Relaxed structures from a DFT study of these cases:
- atomic F on the Si-terminated hexagonal MoSi2(10-11) surface; 1.4 F atoms/nm²
- subsurface interstitial F under the Si-terminated hexagonal MoSi2(10-11) surface; 1.4 F atoms/nm²
- inward diffusion of F at the Si-terminated hexagonal MoSi2(10-11) surface; 1.4 F atoms/nm²
- outward diffusion of F at the Si-terminated hexagonal MoSi2(10-11) surface; 1.4 F atoms/nm²
- the transition state for diffusion of F into the Si-terminated hexagonal MoSi2(10-11) surface; 1.4 F atoms/nm²

They can include metastable forms, forms that only their symmetry keeps from distorting, and reference structures, such as a clean host or a free molecule. Many lattices were held, and may come from another functional. Learned potentials proposed many of the starting structures, and made any amorphous part.

A slab (1 F, 18 Mo and 40 Si atoms), relaxed in rev-vdW-DF2 with the first 18 atoms held:
59
Lattice="8.0505 0 0 -2.6412 8.8361 0 0 0 23.8" pbc="T T F"
Si 4.406 2.539 5.5
Si 6.859 3.272 5.518
Si 3.085 6.957 5.5
Si 5.538 7.69 5.518
Si 1.932 0.578 6.096
Si 0.611 4.996 6.096
Mo 4.406 0.114 6.648
Si 6.879 0.835 6.639
Mo 3.085 4.532 6.648
Si 5.559 5.253 6.639
Mo 0.622 2.592 7.217
Mo -0.699 7.01 7.217
Si 3.085 2.107 7.795
Mo 5.548 2.862 7.786
Si 1.764 6.525 7.795
Mo 4.228 7.28 7.786
Si 0.632 0.189 8.338
Si -0.689 4.607 8.338
Si 5.498 0.474 8.893
Si 1.748 4.177 8.875
Si 4.178 4.901 8.894
Si 0.429 8.589 8.875
Si 7.306 2.177 9.495
Si 5.993 6.603 9.499
Si 4.203 2.442 10.047
Mo 1.729 1.718 10.075
Mo 0.409 6.133 10.075
Si 2.881 6.861 10.055
Mo 5.976 4.206 10.604
Mo 4.662 8.625 10.614
Mo 4.186 0.033 11.188
Si 0.392 3.705 11.197
Mo 2.866 4.473 11.202
Si -0.911 8.131 11.217
Si 5.965 1.774 11.723
Si 4.657 6.21 11.732
Si 0.334 1.33 12.331
Si -0.959 5.765 12.305
Si 2.789 2.084 12.373
Si 1.523 6.519 12.412
Si 4.58 3.838 13.008
Si 3.273 8.236 13.094
Mo 7.038 3.323 13.379
Mo -2.273 7.722 13.365
Si 1.461 4.007 13.486
Si 0.238 8.406 13.567
Mo 4.584 1.44 14.001
Mo 3.301 5.783 14.139
Mo 1.435 1.639 14.555
Mo 0.111 6.011 14.561
Si 5.781 5.325 14.733
Si 7.015 0.967 14.809
Si 3.223 3.352 15.185
Si 0.095 3.579 15.749
F 1.874 6.319 15.712
Si -1.222 7.857 15.742
Si 5.768 3.045 15.766
Si 4.496 7.607 15.751
Si 3.439 0.301 15.956

A slab (1 F, 18 Mo and 40 Si atoms), relaxed in rev-vdW-DF2 with the first 18 atoms held:
59
Lattice="8.0505 0 0 -2.6412 8.8361 0 0 0 23.8" pbc="T T F"
Si 4.406 2.539 5.5
Si 6.859 3.272 5.518
Si 3.085 6.957 5.5
Si 5.538 7.69 5.518
Si 1.932 0.578 6.096
Si 0.611 4.996 6.096
Mo 4.406 0.114 6.648
Si 6.879 0.835 6.639
Mo 3.085 4.532 6.648
Si 5.559 5.253 6.639
Mo 0.622 2.592 7.217
Mo -0.699 7.01 7.217
Si 3.085 2.107 7.795
Mo 5.548 2.862 7.786
Si 1.764 6.525 7.795
Mo 4.228 7.28 7.786
Si 0.632 0.189 8.338
Si -0.689 4.607 8.338
Si 5.501 0.491 8.882
Si 1.749 4.168 8.889
Si 4.185 4.889 8.897
Si 0.417 8.602 8.851
Si 7.305 2.185 9.509
Si 5.991 6.592 9.518
Si 2.899 6.856 9.985
Mo 1.741 1.728 10.083
Si 4.231 2.445 10.058
Mo 0.415 6.123 10.088
Mo 5.971 4.197 10.637
Mo 4.696 8.638 10.555
Mo 4.119 0.131 11.088
Mo 2.862 4.455 11.223
Si -0.905 8.093 11.239
Si 0.382 3.652 11.252
Si 5.967 1.693 11.829
Si 4.611 6.229 11.762
Si 0.324 1.279 12.399
Si 2.801 2.098 12.404
Si -1.058 5.719 12.368
Si 1.38 6.098 12.446
F 2.37 7.595 12.368
Si 4.597 3.831 13.091
Mo 7.056 3.277 13.45
Mo -2.258 7.684 13.412
Si 0.125 8.511 13.577
Si 1.532 3.975 13.657
Si 3.557 8.406 13.757
Mo 4.587 1.384 14.113
Mo 3.35 5.721 14.312
Mo 1.451 1.628 14.61
Mo 0.123 6.034 14.58
Si 5.807 5.259 14.866
Si 3.273 3.342 15.299
Si 1.789 7.776 15.271
Si 7.145 1.201 15.37
Si 0.175 3.624 15.818
Si -1.141 8.056 15.759
Si 5.758 3.043 15.908
Si 4.6 7.469 15.873

A slab (1 F, 18 Mo and 40 Si atoms), relaxed in rev-vdW-DF2 with the first 18 atoms held:
59
Lattice="8.0505 0 0 -2.6412 8.8361 0 0 0 23.8" pbc="T T F"
Si 4.406 2.539 5.5
Si 6.859 3.272 5.518
Si 3.085 6.957 5.5
Si 5.538 7.69 5.518
Si 1.932 0.578 6.096
Si 0.611 4.996 6.096
Mo 4.406 0.114 6.648
Si 6.879 0.835 6.639
Mo 3.085 4.532 6.648
Si 5.559 5.253 6.639
Mo 0.622 2.592 7.217
Mo -0.699 7.01 7.217
Si 3.085 2.107 7.795
Mo 5.548 2.862 7.786
Si 1.764 6.525 7.795
Mo 4.228 7.28 7.786
Si 0.632 0.189 8.338
Si -0.689 4.607 8.338
Si 5.497 0.474 8.894
Si 1.748 4.177 8.875
Si 4.178 4.901 8.894
Si 0.429 8.589 8.876
Si 7.306 2.177 9.496
Si 5.994 6.603 9.498
Si 4.202 2.442 10.046
Mo 1.728 1.719 10.073
Mo 0.41 6.134 10.075
Si 2.881 6.862 10.055
Mo 5.975 4.206 10.604
Mo 4.662 8.626 10.614
Mo 4.186 0.035 11.19
Si 0.393 3.706 11.196
Mo 2.866 4.473 11.203
Si -0.911 8.131 11.217
Si 5.965 1.775 11.722
Si 4.658 6.21 11.731
Si 0.336 1.331 12.33
Si -0.958 5.765 12.304
Si 2.788 2.085 12.373
Si 1.523 6.521 12.415
Si 4.581 3.835 13.006
Si 3.275 8.236 13.092
Mo 7.04 3.321 13.376
Mo -2.275 7.723 13.365
Si 1.457 4.009 13.487
Si 0.235 8.411 13.564
Mo 4.582 1.441 14.004
Mo 3.303 5.781 14.141
Mo 1.434 1.638 14.551
Mo 0.111 6.015 14.56
Si 5.784 5.326 14.724
Si 7.018 0.96 14.81
Si 3.225 3.348 15.177
Si 0.094 3.582 15.746
F 1.874 6.332 15.709
Si -1.223 7.875 15.738
Si 5.778 3.042 15.756
Si 4.5 7.603 15.753
Si 3.472 0.262 15.958

A slab (1 F, 18 Mo and 40 Si atoms), relaxed in rev-vdW-DF2 with the first 18 atoms held:
59
Lattice="8.0505 0 0 -2.6412 8.8361 0 0 0 23.8" pbc="T T F"
Si 4.406 2.539 5.5
Si 6.859 3.272 5.518
Si 3.085 6.957 5.5
Si 5.538 7.69 5.518
Si 1.932 0.578 6.096
Si 0.611 4.996 6.096
Mo 4.406 0.114 6.648
Si 6.879 0.835 6.639
Mo 3.085 4.532 6.648
Si 5.559 5.253 6.639
Mo 0.622 2.592 7.217
Mo -0.699 7.01 7.217
Si 3.085 2.107 7.795
Mo 5.548 2.862 7.786
Si 1.764 6.525 7.795
Mo 4.228 7.28 7.786
Si 0.632 0.189 8.338
Si -0.689 4.607 8.338
Si 5.503 0.475 8.9
Si 1.751 4.168 8.884
Si 4.173 4.91 8.894
Si 0.429 8.593 8.873
Si 7.326 2.186 9.497
Si 5.976 6.606 9.504
Si 4.193 2.444 10.043
Mo 0.382 6.126 10.035
Mo 1.743 1.72 10.091
Si 2.873 6.872 10.084
Mo 5.976 4.211 10.594
Mo 4.685 8.641 10.634
Mo 4.193 0.028 11.196
Si 0.414 3.699 11.237
Mo 2.86 4.501 11.208
Si -0.912 8.113 11.218
Si 5.947 1.874 11.706
Si 4.708 6.205 11.712
Si 1.389 6.398 12.302
Si 0.382 1.366 12.354
Si 2.832 2.132 12.424
Si -0.994 5.701 12.364
Si 3.469 8.521 12.896
Si 4.549 3.916 13.234
Mo -0.982 3.304 13.403
Mo -2.212 7.695 13.463
Si 0.225 8.45 13.466
Si 1.608 4.152 13.625
F 2.885 6.969 13.591
Mo 4.639 1.365 14.082
Mo 1.423 1.663 14.578
Mo 0.176 6.053 14.588
Si 7.107 0.716 14.896
Si 5.983 5.254 14.866
Mo 3.607 5.575 14.97
Si 3.269 3.176 15.427
Si 1.498 8.051 15.503
Si 5.89 2.798 15.788
Si 0.164 3.667 15.754
Si -1.047 8.179 15.797
Si 4.801 7.447 16.085

A slab (1 F, 18 Mo and 40 Si atoms), relaxed in rev-vdW-DF2 with the first 18 atoms held:
59
Lattice="8.0505 0 0 -2.6412 8.8361 0 0 0 23.8" pbc="T T F"
Si 4.406 2.539 5.5
Si 6.859 3.272 5.518
Si 3.085 6.957 5.5
Si 5.538 7.69 5.518
Si 1.932 0.578 6.096
Si 0.611 4.996 6.096
Mo 4.406 0.114 6.648
Si 6.879 0.835 6.639
Mo 3.085 4.532 6.648
Si 5.559 5.253 6.639
Mo 0.622 2.592 7.217
Mo -0.699 7.01 7.217
Si 3.085 2.107 7.795
Mo 5.548 2.862 7.786
Si 1.764 6.525 7.795
Mo 4.228 7.28 7.786
Si 0.632 0.189 8.338
Si -0.689 4.607 8.338
Si 5.499 0.481 8.894
Si 1.748 4.172 8.872
Si 4.178 4.895 8.891
Si 0.429 8.593 8.878
Si 7.314 2.183 9.497
Si 5.989 6.598 9.494
Si 4.199 2.442 10.048
Si 2.885 6.863 10.044
Mo 1.727 1.712 10.082
Mo 0.411 6.137 10.074
Mo 5.981 4.208 10.609
Mo 4.657 8.63 10.607
Mo 4.187 0.059 11.205
Si 0.403 3.704 11.216
Mo 2.864 4.446 11.179
Si -0.924 8.125 11.204
Si 5.984 1.789 11.719
Si 4.644 6.197 11.721
Si -0.976 5.758 12.331
Si 0.365 1.339 12.352
Si 2.832 2.09 12.409
Si 1.485 6.515 12.369
Si 4.619 3.822 13.025
Si 3.277 8.278 13.027
Mo -0.979 3.301 13.381
Mo 5.725 7.741 13.37
Si 1.48 4.045 13.53
Si 0.15 8.428 13.507
Mo 3.298 5.805 13.974
Mo 4.593 1.377 14.142
Mo 0.109 6.049 14.539
Mo 1.5 1.646 14.622
Si 7.113 0.974 14.812
Si 5.739 5.406 14.857
Si 1.97 7.681 15.148
Si 3.245 3.569 15.214
Si 5.828 3.115 15.742
Si 4.414 7.431 15.73
Si 0.144 3.594 15.758
Si -1.282 7.877 15.774
F 3.29 1.193 16.008
